First-principles data

An In atom (bonded to 6 O; 3.40 Å from the defect) at interstitial H (charge +1; as a hydroxyl; nearest metals Ga at 2.5 Å, Zn at 2.7 Å, In at 2.9 Å, Ga at 3.0 Å and In at 3.0 Å) in amorphous InGaZnO4 of low density (5.24 g/cm³) was studied in LAK on r2SCAN geometries (remark: such values missed their lab check, which had only other elements; a learned potential made the glass), where its ¹¹⁵In quadrupolar coupling constant C_Q equals 312 MHz.